First-principles data

Ag2Ni2Sn3 (Amm2, no. 38)
functional: r²SCAN
Debye characteristic temperature from elastic data: 192.5 K